First-principles data

BaSrAuSi3 [Fmmm]
functional: r²SCAN
elastic constant (C11): 163 GPa
elastic constant (C12): 25.2 GPa
elastic constant (C13): 35.3 GPa
elastic constant (C22): 101 GPa
elastic constant (C23): 29.6 GPa
elastic constant (C33): 160 GPa

CsKSnSeS2 [#12]
functional: r2SCAN+rVV10
elastic constant (C44): 0.9 GPa
elastic constant (C55): 15.0 GPa
elastic constant (C66): 4.3 GPa
elastic constant (C15): 7.2 GPa
elastic constant (C25): -0.1 GPa
elastic constant (C35): -3.5 GPa